TiO2 in the rutile structure, (100) film, in-plane lattice fixed 25% of the way from stress-free to that of IrO2, P42/mnm structure
functional: r2SCAN+rVV10
remark: not checked against measurements; its symmetry isn't settled
mean Ti–X distance (X = bonded atom): 1.961 Å
minimum Ti bond distance d_min: 1.959 Å
effective number of neighbours coordinating titanium: 6
maximum atomic displacement of Ti relative to its ideal position: 0.00 Å
maximum atomic displacement of O relative to its ideal position: 0.00 Å

rutile cell of 8 TiO2 formula units in which hafnium replaces 6 of the titanium atoms, one SQS supercell relaxed to zero stress, Cm symmetry
functional: r2SCAN+rVV10
remark: not checked against measurements
mean Ti–X distance (X = bonded atom): 1.966 Å
minimum Ti bond distance d_min: 1.880 Å
effective number of neighbours coordinating titanium: 5.6
maximum atomic displacement of Ti relative to its ideal position: 0.15 Å
mean Hf–X distance (X = bonded atom): 2.077 Å
minimum Hf bond distance d_min: 2.049 Å

α-PbO2-type TiO2 with 1 Be for Ti and 1 O vacancy in 8 formula units, lowest arrangement found, stress-free, space group P1
functional: r2SCAN+rVV10
remark: not checked against measurements; the α-PbO2-type cell is partly reconstructed; the α-PbO2-type cell's phonons weren't tested
mean Ti–X distance (X = bonded atom): 1.914 Å
effective number of neighbours coordinating titanium: 5.1
mean Be–X distance (X = bonded atom): 1.648 Å
effective number of neighbours coordinating beryllium: 3.9

(Mg, W) co-doped rutile TiO2 with 1 Mg and 1 W on Ti sites in 8 formula units, relaxed to zero stress, lowest-energy configuration sampled, SG P1
functional: r2SCAN+rVV10
remark: not checked against measurements
mean Ti–X distance (X = bonded atom): 1.942 Å
minimum Ti bond distance d_min: 1.819 Å
effective number of neighbours coordinating titanium: 5.6
maximum atomic displacement of Ti relative to its ideal position: 0.16 Å
mean W–X distance (X = bonded atom): 1.903 Å
minimum W bond distance d_min: 1.822 Å

α-PbO2-type TiO2 supercell (16 formula units) containing 1 Ba_Ti and 2 F_O substitutional defects, relaxed to zero stress, lowest-energy configuration sampled, SG P1
functional: r2SCAN+rVV10
remark: not checked against measurements; the α-PbO2-type cell is partly reconstructed; the α-PbO2-type cell's phonons weren't tested
mean Ti–X distance (X = bonded atom): 1.925 Å
effective number of neighbours coordinating titanium: 5.2
mean Ba–X distance (X = bonded atom): 2.598 Å
effective number of neighbours coordinating barium: 7.4

rutile TiO2 with 2 Mg for Ti and 2 O vacancies in 8 formula units, lowest arrangement found, stress-free, space group P1
functional: r2SCAN+rVV10
remark: not checked against measurements; the rutile cell is probably only metastable
mean Ti–X distance (X = bonded atom): 1.893 Å
minimum Ti bond distance d_min: 1.724 Å
effective number of neighbours coordinating titanium: 4.8
maximum atomic displacement of Ti relative to its ideal position: 0.63 Å
mean Mg–X distance (X = bonded atom): 2.032 Å
minimum Mg bond distance d_min: 1.971 Å

(In, W) co-doped rutile TiO2 with 2 In and 1 W on Ti sites in 8 formula units, lowest-energy configuration found, zero stress, space group Imm2
functional: r2SCAN+rVV10
remark: not checked against measurements
mean Ti–X distance (X = bonded atom): 1.933 Å
minimum Ti bond distance d_min: 1.816 Å
effective number of neighbours coordinating titanium: 5.3
maximum atomic displacement of Ti relative to its ideal position: 0.27 Å
mean W–X distance (X = bonded atom): 1.866 Å
minimum W bond distance d_min: 1.795 Å

rutile TiO2 with 4 interstitial H and 1 Ti vacancy in 16 formula units, lowest arrangement found, stress-free, space group C2/m
functional: r2SCAN+rVV10
remark: not checked against measurements
mean Ti–X distance (X = bonded atom): 1.951 Å
minimum Ti bond distance d_min: 1.801 Å
effective number of neighbours coordinating titanium: 5.9
maximum atomic displacement of Ti relative to its ideal position: 0.15 Å
maximum atomic displacement of O relative to its ideal position: 0.15 Å
mean H–X distance (X = bonded atom): 0.985 Å

TiO2 in the rutile structure, (100) layer biaxially strained by +1%, C2/m space group
functional: r2SCAN+rVV10
remark: not checked against measurements; its symmetry isn't settled
mean Ti–X distance (X = bonded atom): 1.960 Å
minimum Ti bond distance d_min: 1.940 Å
effective number of neighbours coordinating titanium: 6
maximum atomic displacement of Ti relative to its ideal position: 0.03 Å
maximum atomic displacement of O relative to its ideal position: 0.03 Å

Sb/N co-substituted anatase TiO2 with 2 Sb on the Ti sublattice and 2 N on the O sublattice per 8 f.u., minimum-energy arrangement among those tried, cell and ions relaxed to zero stress, Pmm2
functional: r2SCAN+rVV10
remark: not checked against measurements
mean Ti–X distance (X = bonded atom): 1.957 Å
minimum Ti bond distance d_min: 1.920 Å
effective number of neighbours coordinating titanium: 5.9
maximum atomic displacement of Ti relative to its ideal position: 0.14 Å
mean Sb–X distance (X = bonded atom): 2.008 Å
minimum Sb bond distance d_min: 1.971 Å

oxygen-deficient B-doped rutile TiO2 (2 Ti-site B and 1 O vacancy in 8 f.u.), relaxed to zero stress, lowest-energy configuration sampled, SG P1
functional: r2SCAN+rVV10
remark: not checked against measurements; the rutile cell is probably only metastable
mean Ti–X distance (X = bonded atom): 1.917 Å
minimum Ti bond distance d_min: 1.761 Å
effective number of neighbours coordinating titanium: 5.1
maximum atomic displacement of Ti relative to its ideal position: 0.41 Å
mean B–X distance (X = bonded atom): 1.380 Å
minimum B bond distance d_min: 1.361 Å

rutile TiO2 with 2 Y for Ti and 2 interstitial H in 8 formula units, lowest arrangement found, stress-free, space group Ima2
functional: r2SCAN+rVV10
remark: not checked against measurements
mean Ti–X distance (X = bonded atom): 1.936 Å
minimum Ti bond distance d_min: 1.800 Å
effective number of neighbours coordinating titanium: 5.3
maximum atomic displacement of Ti relative to its ideal position: 0.35 Å
mean Y–X distance (X = bonded atom): 2.232 Å
minimum Y bond distance d_min: 2.207 Å